Calculated properties

Fe<sub>5</sub>Co<sub>4</sub>Ni in P4/m, tetragonal, (101)-oriented surface, 10.3 Å film
functional: HSE06 hybrid DFT
E<sub>vac</sub> − E<sub>F</sub>: 4.0 eV

VWTaC<sub>3</sub> in P3m1, trigonal, (11-20)-oriented surface, 6.1 Å film
functional: SG4
E<sub>vac</sub> − E<sub>F</sub>: 4.3 eV

Zn2WMoN4 in P-6m2, (11-20) surface, 5.8 Å film
functional: r2SCAN meta-GGA
E<sub>vac</sub> − E<sub>F</sub>: 4.0 eV

Ta<sub>2</sub>VMo<sub>3</sub> in P4/mmm, tetragonal, (101)-oriented surface, 9.0 Å film
functional: DFT-LDA
E<sub>vac</sub> − E<sub>F</sub>: 3.6 eV

LaYRuCu, (110)-oriented film, about 7 Å thick, with Ni for the outermost Cu
functional: HSE06 hybrid DFT
E<sub>vac</sub> − E<sub>F</sub>: 3.1 eV

TaNbWRu in F-43m, cubic, (110)-oriented surface, 9.0 Å film
functional: DFT (PBEsol)
E<sub>vac</sub> − E<sub>F</sub>: 4.7 eV

MgNiP in P4/nmm, (100) surface, 7.5 Å film
functional: HSE06 hybrid DFT
E<sub>vac</sub> − E<sub>F</sub>: 4.3 eV

Cu<sub>7</sub>Al<sub>3</sub> in C2/m, monoclinic, (100)-oriented surface, 19.2 Å film
functional: HSE06 hybrid DFT
E<sub>vac</sub> − E<sub>F</sub>: 4.2 eV

Y2IrSi in Amm2, (010) surface, 10.3 Å film
functional: r2SCAN+D3(BJ)-ATM+SOC
E<sub>vac</sub> − E<sub>F</sub>: 3.7 eV

LaYS<sub>2</sub> in R-3m, rhombohedral, (11-20)-oriented surface, 5.9 Å film
functional: BLYP
E<sub>vac</sub> − E<sub>F</sub>: 1.8 eV

Y<sub>2</sub>Al in Pnma, orthorhombic, (001)-oriented surface, 18.7 Å film
functional: WC
E<sub>vac</sub> − E<sub>F</sub>: 3.4 eV

LaCoNiP2 in I-4m2, (100) surface, 3.8 Å film
functional: DFT (PBEsol)
E<sub>vac</sub> − E<sub>F</sub>: 4.6 eV

FeCoNi<sub>3</sub> in Cmcm, orthorhombic, (001)-oriented surface, 3.5 Å film
functional: r2SCAN meta-GGA
E<sub>vac</sub> − E<sub>F</sub>: 4.7 eV

NbPdTe<sub>2</sub> in P2<sub>1</sub>/c, monoclinic, ultrathin sheet, 1 layer
functional: r2SCAN+D3(BJ)
E<sub>vac</sub> − E<sub>F</sub>: 4.6 eV

NbFeGe in Pnma, orthorhombic, (001)-oriented surface, 10.5 Å film
functional: DFT (PBEsol)
remark: doubtful
E<sub>vac</sub> − E<sub>F</sub>: 4.1 eV

CrPt5, (010) film, about 12 Å thick, with Ni for the outermost Pt
functional: PBEsol+SOC
E<sub>vac</sub> − E<sub>F</sub>: 4.7 eV

CuAsSe in Pnma, orthorhombic, (100)-oriented surface, 5.8 Å film
functional: vdW-DF2
E<sub>vac</sub> − E<sub>F</sub>: 4.7 eV

Mg<sub>2</sub>ZrRh in P4mm, tetragonal, (110)-oriented surface, 9.2 Å film
functional: r2SCAN meta-GGA
E<sub>vac</sub> − E<sub>F</sub>: 3.9 eV

YScIrZn, (110)-oriented film, about 10 Å thick, with Hf for the outermost Sc
functional: BEEF-vdW
E<sub>vac</sub> − E<sub>F</sub>: 3.6 eV

NbPtSi in Pnma, orthorhombic, (010)-oriented surface, 7.6 Å film
functional: HSE06 hybrid DFT
E<sub>vac</sub> − E<sub>F</sub>: 4.6 eV

La<sub>8</sub>PtAu<sub>2</sub> in C2/m, monoclinic, (110)-oriented surface, 15.0 Å film
functional: HSE12s
E<sub>vac</sub> − E<sub>F</sub>: 2.8 eV

VRu3 in P63/mmc, (10-10) surface, 14.0 Å film
functional: HSE06 hybrid DFT
E<sub>vac</sub> − E<sub>F</sub>: 4.6 eV

Sc<sub>3</sub>ZnAl<sub>3</sub>Ge<sub>2</sub> in P-62m, hexagonal, (10-10)-oriented surface, 17.6 Å film
functional: HISS
E<sub>vac</sub> − E<sub>F</sub>: 3.3 eV

MgScCu<sub>2</sub>, (10-10)-oriented film, about 11 Å thick (on the ordered crystal's own axes), with Ag for the outermost Cu
functional: r2SCAN meta-GGA
E<sub>vac</sub> − E<sub>F</sub>: 3.9 eV

CuV2F12, O substituting for F (site 6 of 6) in a sheet, 2.08% O
functional: DFT (PBEsol)
remark: doubtful
E<sub>vac</sub> − E<sub>F</sub>: 8.2 eV

Sr2CoPtO6, (100) film, about 8 Å thick, with S for the outermost O
functional: DFT (PBEsol)
E<sub>vac</sub> − E<sub>F</sub>: 5.8 eV

ScPd in Cmcm, (001) surface, 8.9 Å film
functional: r2SCAN meta-GGA
E<sub>vac</sub> − E<sub>F</sub>: 3.8 eV

MgYPdAg in F-43m, cubic, (110)-oriented surface, 12.0 Å film
functional: DFT (PBEsol)
E<sub>vac</sub> − E<sub>F</sub>: 3.4 eV

Sc4RhPt2Zn in R-3m, (10-10) surface, 6.6 Å film
functional: DFT (PBEsol)
E<sub>vac</sub> − E<sub>F</sub>: 3.5 eV

MoReS3Se in Cm, sheet, 3 layers
functional: HSE06+D3(BJ)
remark: doubtful
E<sub>vac</sub> − E<sub>F</sub>: 4.3 eV

La<sub>2</sub>Ir<sub>2</sub>Ni in Immm, orthorhombic, (100)-oriented surface, 4.3 Å film
functional: BLYP
E<sub>vac</sub> − E<sub>F</sub>: 1.8 eV

NbCuAl in I4mm, tetragonal, (110)-oriented surface, 4.1 Å film
functional: DFT (PBEsol)
E<sub>vac</sub> − E<sub>F</sub>: 4.5 eV